Simulation summary

| Crystal | Space group | Functional | Absorption cross section per particle volume (C_abs/V) for a small sphere immersed in water, 400 to 700 nm [μm²/μm³] | Absorption cross section per particle volume (C_abs/V) for a small sphere immersed in water, 700 to 1350 nm [μm²/μm³] |
|---|---|---|---|---|
| SbSe₂TeY₄ | P2/m | r2SCAN+rVV10 | 20 | 16 |
| Ruddlesden-Popper Co₂O₇Sr₃ | - | r2SCAN+U | 36 | 9.0 |
| CuHfSi | P4/nmm | r2SCAN | 13 | 8.2 |
| B₂Rh₅SnZn₂ | P4/mbm | r2SCAN | 16 | 5.6 |